Calculated properties

A Zn atom (bonded to 4 O; 3.96 Å from the defect) at an O vacancy holding one H (charge +1; as H on metal; the missing O was bonded to 1 Ga and 2 Zn; nearest metals Zn at 1.7 Å, Zn at 1.9 Å, Ga at 2.4 Å, Zn at 2.8 Å and Zn at 2.8 Å) in amorphous Ga-Zn oxide (Ga:Zn = 1:5) was studied in HSE06 on r²SCAN geometries (remark: such values missed their lab check; a learned potential made the glass), where its C_Q (e²qQ/h) of ⁶⁷Zn equals 24.3 MHz.